Calculated properties

crystal	symmetry	case	theory	remark	result
RhCo2Al4	R-3m	neutral Co vacancy, 28-atom cell	r²SCAN+rVV10	-	DOS near EF (about ±0.4 eV) 0.472 states/eV per atom
trigonal Ga₂Zn₂CaBa	P3̄m1, trigonal	Tl substituting for Ga, 1-in-8 replacement	HSE06	-	DOS near EF (about ±0.4 eV) 0.396 states/eV per atom
AlB2NSb2	Cm	-	HSE06	doubtful: the average over energy may be far from the value at the Fermi level itself, and can even change the other way	DOS near EF (about ±0.4 eV) 0.037 states/eV per atom
trigonal TiW₂Si₂C₅	P3m1, trigonal	Al substituting for Si (site 2 of 2), 1-in-8 replacement	PBEsol	-	DOS near EF (about ±0.4 eV) 0.375 states/eV per atom
orthorhombic CdAg₂Ca₅	Fmmm, orthorhombic	-	v2-sregTM	-	DOS near EF (about ±0.4 eV) 0.715 states/eV per atom
B1 scandium nitride	-	Hf substituting for Sc, x_Hf = 12.5%	LDA	-	DOS near EF (about ±0.4 eV) 0.098 states/eV per atom
tetragonal Ga₃Zn₄CuNd₂	P4̄m2, tetragonal	-	PBEsol	-	DOS near EF (about ±0.4 eV) 1.502 states/eV per atom; DOS spin polarization near EF 69.88 %; max. atomic spin moment ms 3.281 μ_B
tetragonal Pd₁₂Zr₃Mg	P4/mmm, tetragonal	neutral C interstitial, supercell of 32 atoms	MS1	-	DOS near EF (about ±0.4 eV) 0.389 states/eV per atom